We ran PBEsol on Al-substituting S at the [001] symmetric tilt Σ5 (210) grain boundary in CsCl-type RuAl (one solute atom per 1.19 nm²) (remark: not checked against measurements) and found that its solute binding energy at the most stable site relative to a substitutional site in bulk RuAl, negative if bound is -1.00 eV.